HSE06 predicts that BaLa₂PtO₅ [P4/mbm] has a calculated E_g of 3.66 eV.